Computed values

the reaction cyclo[CCCH2CHCCHCHCH2]* → cyclo[CCCH2CHCCCHCH2]* + H* on Rh(211) | rev-vdW-DF2 (remark: this method missed its lab check) | energy barrier for the surface reaction from the adsorbed initial state: 0.27 eV
elementary step CNC(CH3)NCHO* + * → CNC(CH3)NCO* + H* on Ir(111) | rev-vdW-DF2 (remark: this method missed its lab check) | energy barrier for the surface reaction from the adsorbed initial state: 0.73 eV
reaction CHC* → CH* + C* on Ru(0001) precovered with 3.9 CN per nm², 1.02 nm² surface supercell | RPBE//rev-vdW-DF2 | energy barrier for the surface reaction from the adsorbed initial state: 1.06 eV | reverse activation energy relative to the separately adsorbed products: 1.06 eV | transition-state destabilization relative to the clean surface, both energies referenced to the gas (positive = less stable): 0.64 eV
the reaction CH3CHOH* → CH2CHOH* + H* on Mo(110) | r2SCAN+rVV10//rev-vdW-DF2 (remark: the same calculation in rev-vdW-DF2 missed its lab check) | energy barrier for the surface reaction from the adsorbed initial state: 0.37 eV
elementary step CCCH2CH(O)O* + * → CCCHCH(O)O* + H* on W(110) | optB88-vdW//rev-vdW-DF2 (remark: the same calculation in rev-vdW-DF2 missed its lab check) | energy barrier for the surface reaction from the adsorbed initial state: 1.12 eV
reaction (Cp)* → CHCHCHCHCH* on Si-terminated hexagonal MoSi2(10-11) | RPBE//rev-vdW-DF2 | energy barrier for the surface reaction from the adsorbed initial state: 1.35 eV
breakup of surface-bound SiHBr into surface-bound SiH and Br fragments on (021)-oriented, Si-terminated C49 TiSi2 (crystal axes chosen so that a < c < b) | rev-vdW-DF2 (remark: this method missed its lab check) | energy barrier for the surface reaction from the adsorbed initial state: 0.13 eV